Ru(C6H6)(chd)* → Ru(cyclo[CCHCHCHCHCH])(chd)* + H* on Ru(0001) with 2.5 CN/nm² preadsorbed, 1.59 nm² cell, chd: 1,3-cyclohexadiene
functional: RPBE//rev-vdW-DF2
remark: an adsorbate's ring lies on the surface, and has nearly left its metal
E_TS − E(separately adsorbed products): 2.55 eV